Calculated properties

* CuSc₄Zr in P4/mmm, Pt_{Cu}, 1 in 4: DFT (LDA) electronic DOS in a window of about ±0.4 eV centered on the Fermi energy 1.393 states/eV per atom
* Cr₃KO₈ in P1̄, neutral V_{Cr} (4-fold site), 36-atom cell: DFT-PBEsol (remark: doubtful: it relaxed to a cell whose proportions differ from the given one's by over 8%) net spin magnetic moment per cell 3 Bohr magnetons, largest single-site spin moment (m_max) 1.909 Bohr magnetons
* In₆NiRh₅ in P2/m: DFT-r2SCAN shortest interatomic contact 2.746 Å
* Mg4La2PtAg in Amm2: PET-OMat-S (machine-learned potential) (remark: without LO-TO splitting) ω_max(Γ) 246 1/cm
* ReS₄W in P1̄, sheet, 1 layer: rev-vdW-DF2 ionization potential 5.86 eV
* ordered Cs₀.₅Rb₀.₅Au(010) surface in Amm2, 12.3 Å film: DFT-PBEsol surface energy per unit area 0.33 J/m²
* Hf4C2SbAs in P-6m2, (11-20) surface, 8.4 Å film: DFT-r2SCAN electronic DOS in a window of about ±0.2 eV centered on the Fermi energy 0.352 states/eV per atom
* Al₃Ga₂Zn₂(100) surface in C2/m, 5.7 Å film: HSE03 calculated band-gap energy 0.00 eV
* BrNaO₂S in P2₁/m: DFT-PBEsol mean atomic volume 20.9 Å^3/atom
* HfPt₄S₂Se₈, Sb_{Se} (site 6 of 8) in a sheet, 1 in 16: TASK (remark: doubtful) vacuum work function 5.57 eV
* BiSb₂Sc₆Se₃ in C2/m: r²SCAN+D3(BJ)+SOC calculated band-gap energy 0.00 eV
* Ca₄MgTe₅(112̄0) surface in R3̄m, 8.8 Å film: PET-MAD-S 1.6 (machine-learned potential) surface energy per unit area 0.61 J/m²
* ScTiIr, (001) film, about 8 Å thick (on the ordered crystal's own axes): DFT-PBEsol vacuum work function 3.31 eV
* AlTaTiW(110) surface in P4mm, 6.9 Å film: DFT-HSE06 electronic DOS in a window of about ±0.2 eV centered on the Fermi energy 0.516 states/eV per atom
* Rh2PdAl3 in P4/mmm, Ni substituting for Pd, 1 in 4: DFT-r2SCAN electronic DOS in a window of about ±0.4 eV centered on the Fermi energy 0.352 states/eV per atom
* BaRuRhP2 in I-4m2, neutral P vacancy, 25-atom cell: DFT-HSE06 electronic DOS in a window of about ±0.4 eV centered on the Fermi energy 0.243 states/eV per atom